DFT results

Formula	System	Method	Remark	Result
BPSG with an atomic ratio B:P:Si = 3:2:14 (modeled as Si28B6P4O75)	reaction B-O + H2S → B-SH + H-O of one molecule with one B-O bond, at one 1.36 Å bond picked as typical, with the attacked B bonded to 3 O, and the leaving O to 1 B and 1 Si at an angle of 137° to the bond	r2SCAN+rVV10	the glass is a bond-switching model	ΔE_ZPE (free gas + empty glass → pre-reactive complex) 0.10 eV
atomic Zn adsorbed on Mo(110) precovered with 14.3 Zn per nm²	1.75 nm² cell	rev-vdW-DF2	this method missed its lab check on clean surfaces; the clean surface's cell may differ in width	adsorption energy penalty vs. the clean surface (positive = weaker binding) 0.80 eV